A-type Sc2O3(0001) surface, film thickness 11.1 Å; DFT (PBE); ionisation energy: 6.96 eV
GaInS2 (P3m1, no. 156), two-dimensional (2D) nanosheet, 2 layers thick; r²SCAN+D3(BJ); ionisation energy: 6.51 eV
In5P4Sb (I-4m2), (100) surface, 4.3 Å film; optB88-vdW; ionisation energy: 4.81 eV
MoWS3Se (Cm, no. 8), two-dimensional (2D) nanosheet, 2 layers thick; PBE+D3(BJ) (remark: doubtful); ionisation energy: 5.63 eV
VNa3O4(100) surface (I-42m, no. 121), film thickness 7.5 Å; DFT (PBEsol); ionisation energy: 5.52 eV
CSi7 (P3m1), (11-20) surface, 7.3 Å film; WC; ionisation energy: 4.83 eV
Si3C(11-20) surface (P3m1, no. 156), film thickness 8.4 Å; DFT (PBEsol); ionisation energy: 4.65 eV
NaHFCl(11-20) surface (R3m, no. 160), film thickness 4.1 Å; DFT (r2SCAN); ionisation energy: 7.78 eV
Al5GaN6(10-10) surface (P31m, no. 157), film thickness 4.7 Å; HSE06@PBE; ionisation energy: 6.27 eV
In2AsSb(11-20) surface (R3m, no. 160), film thickness 4.5 Å; PBE+D3(BJ); ionisation energy: 4.84 eV
MoWS2Te2 (Cm, no. 8), two-dimensional (2D) nanosheet, 2 layers thick; SCAN; ionisation energy: 5.18 eV
MoSeTe (P3m1, no. 156), two-dimensional (2D) nanosheet, 2 layers thick; rev-vdW-DF2; ionisation energy: 4.42 eV
WSSe (P-3m1, no. 164), two-dimensional (2D) nanosheet, 2 layers thick; PBE+D3(BJ); ionisation energy: 4.47 eV
WSTe, neutral S_{Te} defect in a sheet, simulation box of 36 atoms; HSE06@PBE (remark: doubtful); ionisation energy: 4.62 eV
rock-salt KF(001) surface, film thickness 10.6 Å; SCAN; ionisation energy: 6.39 eV; vs measured: KF (Fm-3m): ionisation energy = 10.44 eV (photoelectric threshold)
beta-Si3N4(0001) surface, film thickness 4.4 Å; PBE+D3; ionisation energy: 5.80 eV